First-principles data

We ran PBEsol ΔSCF on r²SCAN+rVV10 geometries on a surface Hf atom (bonded to 6 O, and to Cl of the adsorbate; 1.6 Å below the adsorbate-free surface's top heavy atom; one of 2 alike) beside the adsorbed product of the step O-H* + TiCl4 → O-TiCl3* + HCl on hydroxylated m-HfO2(-111) with terminal and bridging OH coverages of 2.3 and 2.3 nm⁻² (adsorbed at a surface density of 0.76 × 10¹⁴ per cm²) (remark: its lab check passed, but had no case like this; its calibration, in a metal, may not carry over; the product may have lower forms; less sure for a transition metal in a compound) and found that its Hf 4f7/2 binding energy (referenced to the vacuum level of the adsorbate-free surface, calibrated to one measured line) is 21.18 eV.
We ran PBEsol ΔSCF on r²SCAN+rVV10 geometries on a Hf atom (in a molecule with no bond to the surface; bonded to 3 N and 5 C) of intact adsorbed HfCp(NMe2)3 on amorphous SiO2 with a surface OH density of 4.1 nm⁻² (adsorbed at a surface density of 0.69 × 10¹⁴ per cm²) (remark: its lab check passed, but had no case like this; one small patch, and a learned potential made the glass; the surface is metastable, as it has a lower form; its calibration, in a metal, may not carry over; at best metastable, as a reacted form is lower; less sure for a transition metal in a compound) and found that its Hf 4f7/2 binding energy (referenced to the vacuum level of the adsorbate-free surface, calibrated to one measured line) is 21.03 eV.